Simulation summary

Within DFT (r2SCAN), YScCS (space group P6_3mc) is found to have an atomic volume of 17 Å³/atom.

PtS (space group P4_2/mmc) ([001], [100] shear strain component = +0.75%) was studied in PET-OMat-S (machine-learned potential), where its E(ε) − E(0) equals 0.129 meV atom⁻¹ and its shearing stress (τ) equals 0.262 GPa.

Within DFT (PBEsol), Mg2SnS3 (space group P-3m1) is found to have a me* of 0.38 m₀.

Mn2B (space group I4/mcm) (+2% biaxial (100) strain at constant perpendicular cell length) was studied in MACE-MPA-0 (machine-learned potential), where its lowest zone-centre optic mode frequency (negative when imaginary) equals 60.68 cm⁻¹.

Within rigid-ion Morse (force field), CaNi2Sn2O7 (space group I4/mmm) (remark: not the ground state) is found to have an elastic modulus C44 of 72.41 GPa, a ν (Hill average) of 0.285, a polycrystalline longitudinal sound velocity of 6.681 km s⁻¹, a S-wave velocity of the polycrystalline material of 3.662 km s⁻¹ and a Debye temperature (elastic) of 533.7 K.

Al6P3As2Sb (space group P3m1) was studied in DFT (PBEsol), where its lowest zone-centre optic mode frequency (negative when imaginary) equals 39.95 cm⁻¹, its average κL at room temperature equals 23.17 W/(m·K), its κL (⊥ c, 300 K) equals 29.48 W/(m·K) and its mean phonon thermal conductivity κph at room temperature, excluding phonon-isotope scattering equals 23.26 W/(m·K).

Within r2SCAN+D3(BJ), Sc3InO4Cl2Br2 (space group Fmm2) (remark: doubtful) is found to have a hole effective mass (harmonic mean over directions) of 1.767 m₀.

Within PET-OMat-S (machine-learned potential), LaAuSn (space group P6_3mc) (-2% isotropic strain within the (0001) plane) is found to have a lowest zone-centre optic mode frequency (negative when imaginary) of 37.10 cm⁻¹.

L21 NbCo2Al (+0.8% isotropic strain within the (001) plane) was studied in PBEsol+DMFT, where its max. long-lived d moment (PM state) equals 0.589 μB, its largest instantaneous d-shell magnetic moment equals 1.711 μB and its quasiparticle mass renormalisation equals 2.118.

Within DFT (r2SCAN), Ta2VB4 (space group Immm) is found to have an electronic DOS in a window of about ±0.2 eV centered on the Fermi energy of 0.338 states/eV per atom.

Within hybrid DFT (HSE06), Be2Zn3SSe4 (space group R3m) (under 4 GPa pressure) is found to have a computed lowest direct bandgap of 3.186 eV.

Within DFT (PBEsol), CuInSiSe4 (space group I-4) is found to have a hole effective mass (harmonic mean over directions) of 0.311 m₀, a GH of 19.72 GPa, a polycrystalline Young's modulus (Hill) of 50.49 GPa, an elastic modulus C11 of 58.12 GPa and an elastic modulus C12 of 21.11 GPa.

LaSc3InN5 (space group Imm2) was studied in hybrid DFT (HSE06), where its E_f equals -1.3 eV/atom.

Within hybrid DFT (HSE06), MgPtPdAl (space group F-43m) is found to have an electronic DOS in a window of about ±0.2 eV centered on the Fermi energy of 0.308 states/eV per atom, an average vF of 10.72 10⁵ m/s, a GH of 33.47 GPa, a polycrystalline Young's modulus (Hill) of 93.36 GPa, an elastic modulus C11 of 159.2 GPa and an elastic modulus C12 of 142.2 GPa.

Hf3S2 (space group I4/mmm) was studied in rVV10, where its bulk elastic modulus equals 90 GPa.

NaAg3HfSe4 (space group P-43m) was studied in DFT (r2SCAN), where its atomic volume equals 28 Å³/atom.

Ti2CuGe (space group P4/mmm) (-1% biaxial strain in the (001) plane) was studied in DFT (PBEsol), where its electronic DOS in a window of about ±0.2 eV centered on the Fermi energy equals 0.975 states/eV per atom, its average vF equals 2.759 10⁵ m/s, its E(ε) − E(0) equals 1.226 meV atom⁻¹ and its average in-plane stress (tensile positive) equals -1.334 GPa.

Within DFT (PBEsol), MgZnS2 (space group P3m1) (+3% uniaxial strain along [1-100], other dimensions held) is found to have an E(ε) − E(0) of 5.697 meV atom⁻¹ and a tension-positive uniaxial stress of 2.874 GPa.

Within DFT (r2SCAN), Ca3WO6 (space group P2_1/c) ([100], [010] shear strain component = +0.75%) is found to have an E(ε) − E(0) of 0.164 meV atom⁻¹ and a shearing stress (τ) of 0.547 GPa.

Sr2NiCu (space group Amm2) was studied in MACE-MPA-0 (machine-learned potential), where its atomic volume equals 28 Å³/atom.

NbIr (space group P4/mmm) was studied in WC, where its electronic DOS in a window of about ±0.2 eV centered on the Fermi energy equals 0.813 states/eV per atom and its average vF equals 6.165 10⁵ m/s.

Within vdW-DF2, Mo2O3 (space group R-3c) is found to have an electronic DOS in a window of about ±0.4 eV centered on the Fermi energy of 0.181 states/eV per atom.

Within HSE06+BSE, SiGe3N4O2 (space group P1) is found to have a n_BSE(589 nm) of 2.061.

ordered CdS0.25Se0.5Te0.25 (space group Pmm2) was studied in MACE-MPA-0 (machine-learned potential), where its GH equals 13.48 GPa, its polycrystalline Young's modulus (Hill) equals 36.40 GPa, its ν (Hill average) equals 0.350, its polycrystalline longitudinal sound velocity equals 3.354 km s⁻¹, its S-wave velocity of the polycrystalline material equals 1.612 km s⁻¹ and its Debye temperature (elastic) equals 172.3 K.

Within QSGW, ordered BaSe0.25Te0.75 (space group Cmmm) is found to have a computed lowest direct bandgap of 2.838 eV.

InGa5Te3Se3 (space group Cm) (ε_[010] = -1%, uniaxial) was studied in rVV10 (remark: without LO-TO splitting), where its highest phonon wavenumber at q = 0 (without LO–TO splitting) equals 269 cm⁻¹.

Within DFT (r2SCAN), Fr2AgAu5S4 (space group P-1) is found to have a computed bandgap of 2.1 eV.

Within MACE-MPA-0 (machine-learned potential), CaY2Pt2Au (space group I4mm) is found to have an atomic volume of 22 Å³/atom.

Within DFT (PBEsol), hexagonal VSi2 ([11-20], [1-100] shear strain component = +1.5%) is found to have an electronic DOS in a window of about ±0.2 eV centered on the Fermi energy of 0.587 states/eV per atom, an E(ε) − E(0) of 1.467 meV atom⁻¹ and a shearing stress (τ) of 2.513 GPa.

Within r2SCAN+rVV10+SOC, ordered Cs0.5Rb0.5Br (space group R-3m) is found to have an atomic volume of 43 Å³/atom.

MgAuZn (space group Pm) (using the MgRhZn cell parameters) was studied in HISS, where its electronic DOS in a window of about ±0.2 eV centered on the Fermi energy equals 0.184 states/eV per atom.

Within DFT (PBEsol), ordered Cs0.25Rb0.75NaSe0.5Te0.5 (space group I4mm) is found to have a computed bandgap of 1.9 eV.